DFT results

Crystal  Space group  System  Theory  Remark  Result
the gas-phase dissociative ionization e⁻ + GeMeF3 → GeMeF2⁺ + F + 2 e⁻  -  -  B2GP-PLYP-D3(BJ)//ωB97X-D3(BJ)  not checked against measurements  thermochemical threshold energy at 0 K 13.76 eV
(111) surface of TiN with a full oxygen overlayer where the next nitrogen layer would lie and hydrogen on every third oxygen atom  -  C atom (bonded to O and 2 C, and to Ti of the surface) of intact adsorbed hexafluoroacetylacetone (enol), coverage 1.08 per nm²  r²SCAN+rVV10  an idealized termination; a bond of the surface opens  bond length C-O 1.39 Å; shortest bond length C-C 1.46 Å; longest bond length C-C 1.50 Å; bond length C-Ti (to the surface) 2.07 Å; height above the adsorbate-free surface's top heavy atom 2.6 Å
perovskite CaTiO3 with 1 Mg_Ti and 2 Ta_Ti substitutions in 8 formula units  -  lowest arrangement found, stress-free, space group P1, pseudocubic axes a ≤ b ≤ c  DFT-LDA  the same calculation in r2SCAN+rVV10 missed its lab check; the cell is polar, so this may be a frozen ferroelectric's response  soft-mode frequency along a 60 cm-1; soft-mode frequency along b 60 cm-1; soft-mode frequency along c 137 cm-1; soft-mode share of the ionic permittivity along a 0.26; soft-mode share of the ionic permittivity along b 0.42; soft-mode share of the ionic permittivity along c 0.14
CCCH2O* dissociation to CCCHO* + H* at the (111) surface of copper  -  -  optB88-vdW//rev-vdW-DF2  not checked against measurements  reaction energy (each species adsorbed separately) 0.25 eV
clean stepped Si(001)-2×1 with rebonded SB steps  -  reaction Si2H6(g) → Si2H5* + H* (dissociative adsorption) at two neighbouring rebonded atoms at a step's foot (bare Si and bare Si), 4.73 nm² cell  rev-vdW-DF2//r²SCAN+rVV10  r2SCAN+rVV10 missed its lab check on barriers; the steps were kept buckled, though a level form with spins is lower in some methods  transition-state energy (relative to the separated reactants) -0.46 eV
gas-phase dissociative electron attachment e⁻ + MoCl(NMe2) → MoCl⁻ + NMe2  -  -  ωB97M-V//ωB97X-D3(BJ)  not checked against measurements; a ground state's spin is unsure  thermochemical threshold energy at 0 K 1.80 eV
tetragonal germanium oxide  -  point defect Ga(Ge), charge -1, no free-carrier scattering, 1e20 defects/cm³  HSE06 (partly with r²SCAN force constants) + T-matrix and Boltzmann transport  the same calculation in r2SCAN missed its lab check on dopants that give free carriers  mean phonon-defect scattering rate from the mass change alone (1.5 THz) 0.00025 ns⁻¹; mean phonon-defect scattering rate from the mass change alone (2 THz) 0.00084 ns⁻¹; mean phonon-defect scattering rate from the mass change alone (3 THz) 0.0052 ns⁻¹; mean phonon-defect scattering rate from the mass change alone (4 THz) 0.028 ns⁻¹; mean phonon-defect scattering rate from the mass change alone (6 THz) 0.28 ns⁻¹; mean phonon-defect scattering rate from the mass change alone (8 THz) 0.22 ns⁻¹
first transition state in the aqueous cleavage of the Si-N bond of SiF3-NHSiH3 (a cluster model of silicon nitride) by water (helped by H2PO4⁻)  -  3 further explicit waters, etchant at 1 mol/L, associative path; at this point: Si-O forms and 3 H transfers  ωB97M-V/SMD//B3LYP-D4  -  Si-N Wiberg bond order (bond to the leaving group) 0.82; intrinsic atomic orbital charge on the central Si 1.96 e; intrinsic atomic orbital charge on the leaving N -1.20 e; Si-O Wiberg bond order (forming bond) 0.40
(010) face of MnP-type PtSi with an isolated Cl adatom in each surface cell  -  134 Å² surface cell  r2SCAN meta-GGA  not checked against measurements  fraction of reflected electrons that keep their in-plane wavevector 0.72; fraction of electrons reflected into another band 0.26
hexagonal ZnSrSi  P6_3/mmc, no. 194  r2SCAN structure  DFT (PBEsol)  -  product ρλ of resistivity and mean free path (constant mean free path, along a) 39.8 ×10⁻¹⁶ Ω m²; product ρλ of resistivity and mean free path (constant mean free path, along c) 121 ×10⁻¹⁶ Ω m²; product ρλ of resistivity and mean free path (constant mean free path, from the conductivity's mean over directions) 51.3 ×10⁻¹⁶ Ω m²
gaseous SnFCl2  -  name: dichlorofluorotin  binary-encounter-Bethe (BEB) theory on Hartree-Fock orbitals with an ωB97M-V threshold  not checked against measurements  total electron-impact ionization cross section at 12 eV 0.162 Å²; total electron-impact ionization cross section at 15 eV 0.974 Å²; total electron-impact ionization cross section at 20 eV 3.30 Å²; total electron-impact ionization cross section at 30 eV 6.60 Å²; total electron-impact ionization cross section at 50 eV 9.33 Å²; total electron-impact ionization cross section at 70 eV 9.93 Å²
SiOCH model surface of methylated a-SiO2 (2.8 Si-CH3/nm², 1.4 OH/nm²)  -  reaction O-H* + BCl3 → O-BCl2* + HCl, 1.45 nm² cell  ωB97M-V//r²SCAN+rVV10  not checked against measurements; one patch of a glass that a learned potential made; the slab may have a lower form  reaction energy (from the separated reactants to the adsorbed products) -0.85 eV; reaction energy (from the separated reactants to the separated products) -0.74 eV; desorption energy of the gaseous product 0.11 eV
amorphous Si3N4 surface with 4.3 NH2 nm⁻² and 4.3 NH nm⁻²  -  reaction [CH3O3S]* + Ru(EtCp)2 → EtCp* + [CH3O3S]Ru(EtCp) (Ru(EtCp)2 = bis(ethylcyclopentadienyl)ruthenium) at a full inhibitor layer of methanesulfonic acid (bound by MeSO3H + NH2* → CH3SO3* + NH3; 3.4 per nm²), less one molecule per cell,, 1.16 nm² cell, gas at 10 Pa  transition-state theory on r²SCAN+rVV10  not checked against measurements; from a constrained structure, not a true saddle; its edge-sharing tetrahedra may be unusually reactive; one patch of a glass that a learned potential made; the final products' energy is unknown; the slab has a lower form; with estimated vibrations  log10 of the net rate per site in s⁻¹, ignoring competing reactions (150 °C) -55.1; log10 of the net rate per site in s⁻¹, ignoring competing reactions (250 °C) -44.9; log10 of the net rate per site in s⁻¹, ignoring competing reactions (350 °C) -37.9
bilayer of a-Al2O3 on top of a-SiO2  -  Si atom (bonded to 4 O at 1.60 to 1.63 Å; 6.1 Å into the amorphous SiO2 from the interface) in a stack  HSE06 ΔSCF  atoms' shifts narrowly missed their lab check; one small model of the interface; the frozen core made Si's shifts 12% too large in test molecules  core-level Si 2p binding-energy shift (relative to the mean line inside the amorphous SiO2) -0.10 eV
amorphous Ga2O3 (a-Ga2O3)  -  Ga atom (bonded to 6 O; to 5 O without the defect; 3.74 Å from the defect) at interstitial H (charge -1; as H on metal; nearest metals Ga at 1.5 Å, Ga at 3.0 Å, Ga at 3.1 Å, Ga at 3.1 Å and Ga at 3.2 Å)  r2SCAN meta-GGA  such values missed their lab check; a learned potential made the glass; usually not the lowest form at this charge; the sign means little, as η is near 1  quadrupole coupling C_Q of ⁷¹Ga -15.3 MHz; field-gradient asymmetry η 0.94
monoclinic hafnium dioxide  -  point defect Co(i), net spin 2 μB at charge +3 and 1 μB at charge +2  HSE06 hybrid DFT  -  mass-weighted displacement ΔQ between the charge states (+3/+2) 1.87 amu^½ Å; largest displacement of an atom between the charge states (+3/+2) 0.06 Å